First-principles data

compound, case, functional, remark, Hf-177 isotropic HFCC [MHz], ¹⁷⁷Hf anisotropic hyperfine parameter b (A∥ = a + 2b) [MHz]
baddeleyite-type HfO2, "Si_Hf-Zr_Hf pair, charge +1, spin 1/2, about C1 symmetry, nucleus: Hf with 7 O at 2.05 to 2.23 Å, 2.18 Å from the atom with the most spin", PBEsol on HSE06 geometries, the isotropic part lacks core polarization, -7.99, 0.39